Simulation summary

At the SCAN+rVV10 level, a neutral B vacancy (VB) in Ga₂BaB₂O₇ (No. 63) (24-atom cell) shows a cell spin magnetic moment of 3 μB.
According to PBEsol+U, neutral interstitial F (Fᵢ) in HfCu₃Cs₂F₁₂ (No. 166) (36-atom cell) (remark: not the ground state; doubtful: the moment doesn't fit the electron count, so bands are partly filled on this k-mesh) has a cell spin magnetic moment of 6.556 μB and a maximum local spin moment of 0.895 μB.
At the HSE level, neutral interstitial Ge (Geᵢ) in ordered Mg₂Si₀.₂₅Ge₀.₇₅ (No. 221) (24-atom cell) (remark: doubtful) shows a cell spin magnetic moment of 0.252 μB and a maximum local spin moment of 0.024 μB.
At the HSE level, a Bi dopant on a Te site (BiTe) (site 7 of 8) in Hg₁₀SSeTe₈ (No. 1) (1 in 16) (remark: doubtful) shows a cell spin magnetic moment of 0.500 μB and a maximum local spin moment of 0.153 μB.
According to MS1, an Al dopant on a Ta site (AlTa) in M-TaYO₄ (1 in 4) has a cell spin magnetic moment of 2 μB and a maximum local spin moment of 0.627 μB.
At the r²SCAN+rVV10 level, a neutral Mn vacancy (VMn) in MnNaRb₂H₆ (No. 164) (60-atom cell) shows a cell spin magnetic moment of 13 μB.
At the r²SCAN+D3(BJ) level, a S dopant on a Cl site (SCl) in Ba₂NCl (No. 166) (1 in 7) shows a cell spin magnetic moment of 1 μB and a maximum local spin moment of 0.146 μB.
According to DFT-LDA, a Mg dopant on an Al site (MgAl) (site 2 of 2) in AlGa₂N₃ (No. 6) (1 in 8) (remark: doubtful) has a cell spin magnetic moment of 0.290 μB and a maximum local spin moment of 0.063 μB.
At the HSE level, a Zr dopant on a Fe site (ZrFe) in L12 Pd₃Fe (1 in 8) (remark: doubtful) shows a cell spin magnetic moment of 32 μB.
According to r²SCAN, Cu substituting for Mg (site 1 of 2) in Mg2SnGeN4 (Pc) (12.5% Cu) has a cell spin magnetic moment of 1 μB and a maximum local spin moment of 0.548 μB.
According to vdW-DF, B on the Zn site (site 2 of 3) in 6H-ZnS (P6<sub>3</sub>mc) (1 in 18) (remark: doubtful) has a cell spin magnetic moment of 0.368 μB and a maximum local spin moment of 0.068 μB.
At the DFT-LDA level, a Mo dopant on a Zn site (MoZn) in ZnN₆ (No. 5) (12.5% Mo) shows a cell spin magnetic moment of 2.001 μB and a maximum local spin moment of 1.220 μB.
At the mBEEF level, a Sn dopant on a Sb site (SnSb) (site 3 of 3) in AlGa₂AsSb₂ (No. 3) (1 in 8) (remark: doubtful) shows a cell spin magnetic moment of 0.290 μB and a maximum local spin moment of 0.067 μB.
At the r²SCAN level, a neutral Co vacancy in Na5Co2S4Br (I4mm) (36-atom cell) shows a cell spin magnetic moment of 5 μB and a maximum local spin moment of 2.582 μB.
According to r²SCAN+D3(BJ)-ATM, a Bi dopant on a Te site (BiTe) in GaInSTe (No. 187) (1 in 8) (remark: doubtful: the moment doesn't fit the electron count, so bands are partly filled on this k-mesh) has a cell spin magnetic moment of 0.626 μB and a maximum local spin moment of 0.213 μB.
According to DFT-LDA, a neutral Mg vacancy (VMg) (site 1 of 2) in Mg₂GeO₄ (No. 148) (42-atom cell) has a cell spin magnetic moment of 2 μB and a maximum local spin moment of 0.526 μB.